DFT results

Q: What does constrained RPA (on r²SCAN's bands without spin) give for ErCrO4 (I41/amd) (bands: r2scan)?
A: The repulsion U in the frontier d bands by constrained RPA is 3.8 eV, the Hund's coupling J in the frontier d bands by constrained RPA is 0.40 eV, the ratio U/W of the frontier d bands by constrained RPA is 3.56 and the ratio of the cost of moving an electron between two ions to its orbitals' spread by hopping is 4.00.

Task: estimate the constrained RPA (on r²SCAN's bands without spin) result for MgMo2O4 (Fd-3m) (bands: r2scan).
Answer: repulsion U in the frontier d bands by constrained RPA 3.7 eV, Hund's coupling J in the frontier d bands by constrained RPA 0.36 eV, ratio U/W of the frontier d bands by constrained RPA 1.16 and ratio of the cost of moving an electron between two ions to its orbitals' spread by hopping 1.40